DFT results

With r2SCAN, we obtain for MgBe2N2 [P-3m1] a bulk modulus B_0 of 198 GPa.

Calculations on CeV2O5 [Cmcm] with r2SCAN yield a bulk modulus B_0 of 155 GPa.

Calculations on Rb3TbI6 [C2] with r2SCAN+rVV10 yield a bulk modulus B_0 of 7 GPa.

Calculations on NiV2O4(SO3)2 [P-1] with r2SCAN+U yield a bulk modulus B_0 of 78 GPa.

With r2SCAN+rVV10, we obtain for LiBaB3S6 [Cc] a bulk modulus B_0 of 26 GPa.

Calculations on Heusler Co2HfGa with r2SCAN yield a bulk modulus B_0 of 164 GPa.

With r2SCAN, we obtain for V6RhCu [Pm-3] a bulk modulus B_0 of 215 GPa.

Calculations on K2MnBr5 [Cmcm] with r2SCAN+rVV10 yield a bulk modulus B_0 of 14 GPa.